Calculated properties

Q: What does r²SCAN give for Zr3Pd4As4 in Pm?
A: The density is 8.27 g/cm³, the E$_{hull}$ (compound itself excluded from the hull) is -12 meV/atom, the cohesive energy is 5.02 eV atom⁻¹ and the DOS(E$_F$) is 0.11 per eV per atom.

Task: estimate the r²SCAN result for the (105) surface of Y3ThSbO5 in Imm2.
Answer: E$_{surf}$ 0.82 J/m²

Task: estimate the r²SCAN+U result for MoO$_2$ in I4$_1$/amd.
Answer: maximum local magnetic moment 1.25 μB, spontaneous magnetization 0.60 T, absolute spin polarisation at the Fermi level 100 % and lowest energy among non-FM spin configurations, referenced to FM 50 meV per magnetic atom

Q: What does r²SCAN give for CaBi2SnO8 in P-1?
A: The density is 7.15 g/cm³ and the cohesive energy is 4.26 eV atom⁻¹.

Task: estimate the r²SCAN+rVV10 result for ScS$_2$ in Immm.
Answer: E$_f$ -1.75 eV atom⁻¹

Task: estimate the r²SCAN result for Ti4MoC3N2 in P63/mmc.
Answer: bulk modulus B$_0$ 295 GPa

Task: estimate the r²SCAN result for Nb$_{21}$Si$_8$ in P4/mbm (without spin polarization).
Answer: average volume per atom 16.8 A^3/atom

Task: estimate the r²SCAN result for Sc$_2$W in P4/nmm.
Answer: density 6.92 g/cm³, E$_{hull}$ (compound itself excluded from the hull) 67 meV/atom, cohesive energy 5.27 eV atom⁻¹ and DOS(E$_F$) 0.74 per eV per atom